When ZnLiB2 (space group P-6m2) (at 6 GPa) is calculated with PBE, the volume per atom is 9.9 Å3/atom.
When titanium orthosilicate (space group P321) is calculated with PBE, the electron band mass is 2.18 m_0.